First-principles data

When the (010) surface of CsRbPdSe2 (Imm2) (7.6 Å film) is calculated with TM, the electron affinity is 2.48 eV. We ran HSE06 on a neutral Sc-on-Ba antisite in BaSc2HfO6 (Pmc21) (40-atom cell, from the pure elements) (remark: doubtful: it includes the strain energy of another functional's geometry) and found that its E$_{f}$ is 0.71 eV. We ran r2SCAN on the P$_{Al}$[0] defect (site 3 of 3) in monoclinic InAl$_{3}$P$_{3}$As (Cm) (48-atom simulation cell) and found that its average displacement of first-nearest-neighbor atoms away from the defect site is 0.035 angstrom and its maximum host-atom displacement is 0.158 angstrom. We ran r2SCAN on the O$_{i}$[0] defect in trigonal RaAlO$_{6}$I (P312) (27-atom supercell, referenced to the pure elements) (remark: doubtful: the cell's symmetry or starting geometry may have kept it from a lower structure) and found that its E$_{f}$ is 2.85 eV. When the I$_{Te}$ defect in hexagonal Sc$_{10}$Sb$_{3}$Te$_{3}$ (P-62m) (1/6 substitution) is calculated with AM05 (remark: doubtful: it includes the strain energy of another functional's geometry), the substitutional energy is 1.50 eV. When the Ti$_{i}$[0] defect in tetragonal ordered Zr$_{0.25}$Ti$_{0.75}$O$_{2}$ (P-4m2) (48-atom supercell, referenced to the pure elements) is calculated with optPBE-vdW (remark: doubtful: it includes the strain energy of another functional's geometry), the E$_{f}$ is 0.04 eV. When the As$_{S}$ defect (4-fold site) in orthorhombic BiSbOS$_{2}$ (Cmme) (1/12 substitution) is calculated with LDA (remark: doubtful), the net magnetic moment of the simulation cell (spin only) is 0.000 μ_B and the largest local spin magnetic moment μ$_{spin}$ is 0.000 μ_B. We ran r2SCAN on In substituting for Au (site 1 of 2) in La2Au3Ag (Fmmm) (1 in 18) and found that its a-axis lattice constant is 7.411 angstrom, its b-axis lattice constant is 9.511 angstrom, its c-axis lattice parameter is 16.61 angstrom, its average bond length at the dopant site (3 nearest neighbors) is 2.727 angstrom and its relative change in volume per atom is 0.176 %.